Compound; Symmetry; Theory; Remark; Maximum zone-center phonon frequency (no LO-TO splitting) [cm^-1]
Zr2TiSiO8; Cmm2; MACE-MPA-0 (machine-learned potential); without LO-TO splitting; 787